DFT results

* Nb5In in No. 12, (010) slab: r²SCAN γ_surf 1.92 J/m2
* CdC2Se2O6F6 in No. 148: HSE06+D3 net magnetization 0.00 μB per atom
* MgPdF6 in No. 148, point defect Li_Mg: the study of a defect in DD-RSH-CAM (with r2SCAN's lattice and size correction) DD-RSH-CAM donor ionization energy 6.09 eV, DD-RSH-CAM acceptor ionisation energy of the defect, measured from the valence band edge 2.69 eV, min(ET − EV, EC − ET) for the deepest defect level in DD-RSH-CAM 2.69 eV
* Li2ZnSiS4 in No. 82: r²SCAN hydrogenic donor binding energy 159.7 meV, hydrogenic donor radius 6.47 angstrom, ε_static (point-charge screening) 7.1
* BaAlBO4 in No. 146: r²SCAN net magnetization 0.00 μB per atom
* Ga5P3Te3 in No. 25: r2SCAN+rVV10 ρ 5.08 g cm⁻³, formation energy with respect to competing phases 39 meV/atom, cohesive energy (E_coh) 3.44 eV/atom
* LaLuO3 in Pnma, neutral La vacancy: r²SCAN total magnetic moment change ΔM upon vacancy formation 0.00 μ_B
* BiAlSe3 in No. 40: r2SCAN+D4 ρ 5.34 g cm⁻³, formation energy with respect to competing phases 25 meV/atom